When a surface In atom (bonded to 4 O, and to F of the adsorbate; 0.8 Å below the adsorbate-free surface's top heavy atom; one of 2 alike) beside reacted NF3 (split into NO (with O from the slab, on O) and 3 × F (on In)) on In₂O₃(111) (bixbyite, clean surface) (surface coverage 0.56 nm⁻²) is calculated with r2SCAN ΔSCF on r2SCAN+rVV10 geometries (remark: its lab check passed, but had no case like this; its calibration, in a metal, may not carry over; other products may be lower), the In 3d5/2 core-level binding energy (CLBE, from the surface's pre-adsorption vacuum level, aligned to one measured peak) is 449.74 eV.
When a surface In atom (bonded to 3 As, and to O of the adsorbate; 0.3 Å below the adsorbate-free surface's top heavy atom) beside the adsorbed product of the step MeOH → OMe* + H* (MeOH dissociates at a bond to H) on clean InAs(110) surface (surface coverage 0.64 nm⁻²) is calculated with PBEsol ΔSCF on r2SCAN+rVV10 geometries (remark: its lab check passed, but had no case like this; its calibration, in a metal, may not carry over; the product may have lower forms), the In 3d5/2 core-level binding energy (CLBE, from the surface's pre-adsorption vacuum level, aligned to one measured peak) is 448.70 eV.